RuFe (space group P4/nmm, #129) / GGA-PBEsol / net magnetic moment: 1.10 μB per atom
NbLa3O7 (space group Cmcm, #63), -2.4% isotropic strain within the (001) plane / r²SCAN / theoretical smallest direct gap: 3.322 eV
Sc5YN6 (space group Pmmm, #47) / LDA (remark: doubtful: it includes the strain energy of another functional's geometry) / formation energy: -2.48 eV per atom
Ni2PdPt3Co2 (space group Pmm2, #25) / GGA-PBE / lattice constant a: 3.745 Å / lattice constant b: 3.820 Å / lattice constant c: 7.503 Å / density: 14.34 g/cm³ / mean distance to the nearest neighbour: 2.606 Å / shortest distance from Pd to its first shell of neighbours: 2.630 Å
NiCo3Si8 (space group C2/m, #12), +0.5% isotropic strain within the (001) plane / SevenNet-0 (machine-learned potential) / volume: 13.0 Å³ per atom
Co6VO8 (space group R-3m) / PBE+U / largest spin moment on one atom: 2.670 μB
CsCNS (space group Pnma, #62), +1% isotropic strain within the (001) plane / HSE06@PBE / theoretical band gap: 5.39 eV
ScLa2InO6 (space group R3) / GGA-PBE / theoretical band gap: 4.18 eV
scheelite-type AgTcO4 (space group I41/a) / r2SCAN+SOC / mean electron effective mass: 1.10 electron masses
NbTaAl2S8 (space group C2, #5), +1.5% isotropic strain within the (001) plane / RPBE (remark: doubtful) / hole mass (harmonic mean over directions): 1.145 m_e
elemental selenium (space group C2/m, #12) / LAK (remark: doubtful: it includes the strain energy of another functional's geometry) / energy relative to the P3121 structure: 303.9 meV/atom
HfSnS2Te2, sheet, -3% uniaxial strain in its plane, at right angles to a shortest lattice vector / PET-OMat-S (machine-learned potential) / energy relative to the unstrained cell: 2.890 meV/atom / uniaxial stress, positive in tension: -0.787 N/m
BeNa2SiO4 (space group Pc, #7) / HSE06@PBE / theoretical band gap: 6.35 eV
Pt3Se4Te2 (space group P3m1, #156) / PET-OMAD-S (machine-learned potential) (remark: doubtful: it includes the strain energy of another functional's geometry) / formation energy: -0.35 eV per atom
Re4S2SeTe5 (space group P3m1, #156) / SevenNet-0 (machine-learned potential) (remark: doubtful: it includes the strain energy of another functional's geometry) / formation energy: 0.04 eV per atom
SrZn2As2 (space group P-3m1) / PBEsol+D3 / volume: 21.4 Å³ per atom